At the r2SCAN level, CoPPt5 [P4/mmm] shows a ΔH_f of -0.3 eV atom⁻¹.

At the r2SCAN level, Ba2CaIn2O6 [I4/mmm] shows a ΔH_f of -2.4 eV atom⁻¹.

According to r2SCAN, CaRuY3 [C2/m] has a ΔH_f of -0.2 eV atom⁻¹.

At the r²SCAN+U+rVV10 level, Cl6MnNaTl2 [I4/m] shows a ΔH_f of -1.4 eV atom⁻¹.

According to r²SCAN+rVV10, K2Mg2S2Se [C2/m] has a ΔH_f of -1.5 eV atom⁻¹.

According to r²SCAN+rVV10, Bi2Ca2Mg [Ibam] has a ΔH_f of -0.8 eV atom⁻¹.

At the r2SCAN level, CaYZn2 [P4/mmm] shows a ΔH_f of -0.3 eV atom⁻¹.

According to r²SCAN+rVV10, C22H18Br4O4 [C2/m] has a ΔH_f of -0.2 eV atom⁻¹.

According to r²SCAN+U, B7Fe3O14 [Cc] has a ΔH_f of -2.4 eV atom⁻¹.

At the r²SCAN+rVV10 level, C16H13ClINO [P-1] shows a ΔH_f of 0.0 eV atom⁻¹.

According to r²SCAN+U+rVV10, KAgMn2Br6 [C2/c] has a ΔH_f of -1.2 eV atom⁻¹.

According to r2SCAN, BaGaPt2 [P63/mmc] has a ΔH_f of -0.8 eV atom⁻¹.

According to r2SCAN, B2SbV5 [I4/mcm] has a ΔH_f of -0.5 eV atom⁻¹.

At the r2SCAN level, BiCu2F8Li [I422] shows a ΔH_f of -2.3 eV atom⁻¹.

According to r2SCAN, CoNi2 [C2/m] has a ΔH_f of 0.0 eV atom⁻¹.

At the r2SCAN level, Ca2Ga2Mg [C2/m] shows a ΔH_f of -0.4 eV atom⁻¹.

According to r2SCAN, MoNb3Ta6 [P21/m] has a ΔH_f of 0.0 eV atom⁻¹.

According to r²SCAN+rVV10, AsBa6I3Pt2 [C2/m] has a ΔH_f of -1.4 eV atom⁻¹.

According to r2SCAN, CuLa2Pd4Sb3 [P-4m2] has a ΔH_f of -0.9 eV atom⁻¹.

According to r2SCAN, P5SeY6 [C2/m] has a ΔH_f of -2.0 eV atom⁻¹.

According to r2SCAN, AgCu9 [Pmmm] has a ΔH_f of 0.0 eV atom⁻¹.

At the r2SCAN level, VPd7 [I4/mmm] shows a ΔH_f of -0.2 eV atom⁻¹.

At the r²SCAN+U level, NbO4V [C2221] shows a ΔH_f of -2.8 eV atom⁻¹.

At the r2SCAN level, AuPt9Ti2 [P4/mmm] shows a ΔH_f of -0.6 eV atom⁻¹.

At the r2SCAN level, La3MgY [C2/m] shows a ΔH_f of 0.0 eV atom⁻¹.

At the r2SCAN level, MgP [P42/mnm] shows a ΔH_f of -0.6 eV atom⁻¹.

At the r²SCAN+U level, F7LiMn2 [C2/c] shows a ΔH_f of -2.9 eV atom⁻¹.

At the r2SCAN level, TiBe3 [R-3m] shows a ΔH_f of -0.2 eV atom⁻¹.

At the r2SCAN level, Fe2Si2Th [I4/mmm] shows a ΔH_f of -0.5 eV atom⁻¹.

At the r²SCAN+rVV10 level, Rb3Tl3PuBr8 [R-3m] shows a ΔH_f of -1.5 eV atom⁻¹.

According to r2SCAN, IrAgZn2 [Fm-3m] has a ΔH_f of -0.1 eV atom⁻¹.

According to r2SCAN, Gd5P12Ru19 [P-62m] has a ΔH_f of -0.9 eV atom⁻¹.